Simulation summary

Within SevenNet-l3i5+D3(BJ) (machine-learned potential), Cd4GeSiO8 (P2/m) is found to have a lowest optical-branch frequency at the BZ center (negative for an imaginary mode) of 76.64 cm⁻¹.

Sn2WMoTe8 (P3m1, #156) was studied in DFT-HSE06, where its computed band gap equals 0.00 eV.